Simulation summary

compound; symmetry; case; functional; remark; result
VOF; P2/m; -; r²SCAN+U; -; magnetic energy difference ΔE = E_other − EFM (lowest-energy other order) -56 meV per magnetic atom
ScGaO; P21/c; -; DFT (r2SCAN); -; ΔHf -2.27 eV/atom
MgCdGe2P4; I-4; light: 520, lifetime: 1, gap: G0W0, bands: semilocal; AMSET (on r²SCAN's bands); -; "electron mobility (μe) of the cell's absorber 395.6 cm² V⁻¹ s⁻¹; hole mobility in the cell 221.7 cm² V⁻¹ s⁻¹"
monoclinic Al₆BNi₄O₁₈; Pm; -; DFT (r2SCAN); -; "shear modulus 107 GPa; elastic modulus (E) 269 GPa"
orthorhombic As₄BaFe₄; Pmm2; double counting: fixed, bands: r2scan, kelvin: 600; r²SCAN+DMFT at 600 K with a fixed double counting, paramagnetic; -; "DMFT gap in the paramagnetic phase 0.0 eV; largest long-time local moment (z component, paramagnetic DMFT) 1.46 μB; highest DMFT-calculated instantaneous local moment along the quantization axis 2.23 μB"
trigonal BaBiIn₂Sb (101̄0) surface; P3̄m1; -; r²SCAN+rVV10; -; γ_surf 0.57 J m⁻²
monoclinic Cs₄S₅W; P2₁/m; -; DD-RSH-CAM with spin-orbit coupling; -; offset of the lowest direct gap above the band gap calculated with DD-RSH-CAM 0.00 eV
4H-AlN; P6₃mc; -; DFT (r2SCAN); -; atomic volume 10.4 Å3/atom
Zr4IrSi4; C2/m; compare: mixture; DFT (PBEsol); -; "V0 (PBEsol) 16.82 Å3/atom; PBEsol formation enthalpy ΔHf at 0 K -1.071 eV/atom"
orthorhombic Co₃Ni₄Pt (001) surface; Amm2; -; DFT (r2SCAN); -; γ_surf 2.18 J m⁻²
TiNbAs; Pnma; -; DFT (r2SCAN); -; "shear modulus 89 GPa; elastic modulus (E) 227 GPa"
orthorhombic IrO₆Pt₂; Pmma; spin-paired calculation; DFT (r2SCAN); -; calculated band-gap energy 0.00 eV
tetragonal BeFe₆Ga; P4/mmm; -; DFT (PBEsol); -; ΔHf -0.04 eV/atom
tetragonal Mg₅O₃; I4/mmm; -; DFT (r2SCAN); -; net magnetic moment μ 0.00 μB per atom
hexagonal AsHgNa; P6₃mc; -; r²SCAN+rVV10; -; ΔHf -0.34 eV/atom
monoclinic B₁₁PSi₂ (201̄) surface; Cm; -; DFT (r2SCAN); may be polar; γ_surf 2.61 J m⁻²
monoclinic Y₂Mn₂Cm₂O₅Te₂F₂; C2; -; hybrid DFT (HSE06); -; calculated band-gap energy 1.86 eV
monoclinic BiLaPdS₅; P2₁; -; r²SCAN+rVV10; -; calculated band-gap energy 0.81 eV
triclinic MoO₄P; P1̄; -; r²SCAN+U; -; magnetic energy difference ΔE = E_other − EFM (lowest-energy other order) -87 meV per magnetic atom
K3Ni4Ta3O17; P3m1; -; hybrid DFT (HSE06); -; calculated minimum vertical gap between the valence and conduction bands 1.61 eV
tetragonal Co₃CuGa₂Ti₂; P4/nmm; -; DFT (PBEsol); the magnetic order is undecided; net magnetic moment μ 0.09 μB per atom
trigonal IrNi₁₁; P3̄m1; -; DFT (r2SCAN); the magnetic order is undecided; "largest local moment 0.87 μB; saturation magnetisation μ_0M_s 0.78 T; magnitude of the spin polarization at the Fermi level 69 %; magnetic energy difference ΔE = E_other − EFM (lowest-energy other order) 4 meV per magnetic atom"
orthorhombic Hf₂N₂Te; Cmc2₁; -; evGW0 from r²SCAN; -; evGW0 direct band gap 2.92 eV
trigonal CuFe₂Ge; P3̄m1; -; DFT (r2SCAN); -; atomic volume 12.6 Å3/atom
monoclinic Ga₂Mn₃Ni₆RuSc₆; C2/m; -; DFT (r2SCAN); -; atomic volume 14.8 Å3/atom
monoclinic Cu₂Ga₂Se₅Ta; C2/m; -; r²SCAN+rVV10; -; atomic volume 20.9 Å3/atom
PdGeSb2S6; C2/m; -; r²SCAN+rVV10; -; calculated band-gap energy 0.81 eV
AlGe3N5; Cc; -; DFT (r2SCAN); -; "crystal density 4.46 g/cm^3; decomposition energy ΔEd (compound minus competing phases) 222 meV atom⁻¹; E_coh per atom 4.62 eV/atom"
tetragonal GePd₃; I4/mcm; -; DFT (r2SCAN); -; "shear modulus 48 GPa; elastic modulus (E) 130 GPa"
rhombohedral Al₃CoO₆; R32; -; r²SCAN+U; -; "shear modulus 167 GPa; elastic modulus (E) 413 GPa"
rhombohedral FeNdO₃ (123̄2) surface; R3̄c; -; r²SCAN+U; -; γ_surf 1.35 J m⁻²
trigonal AlCu₅O₄; P3̄m1; -; DFT (r2SCAN); -; calculated minimum vertical gap between the valence and conduction bands 0.37 eV